formula & system & method & remark & result \\
\hline
Co atom dissolved interstitially in amorphous Si$_{2}$N$_{2}$O & charge +1, Fermi level at mid-gap, mean over cells' lowest sites & HSE06 on r2SCAN geometries & not checked against measurements; a learned potential made the glass; the guest binds to a flaw of the glass in some cells & dissolution energy with respect to a free Co atom -2.00 eV \\
bilayer of α-In2Se3 (fourfold side down) on α-In2Se3 (fourfold side up) in AcBbA AbBcA stacking & at -4% biaxial strain, sites lettered from the bottom, anions in capitals & HSE06-D3(BJ) on r2SCAN+rVV10 geometries & not checked against measurements; a layer's own planes slip at some shifts, so it may keep its form only by symmetry; sensitive to the layer spacing, which this method didn't relax & energy referenced to the AcBbA BcCaB stacking sequence 123.77 meV per unit cell \\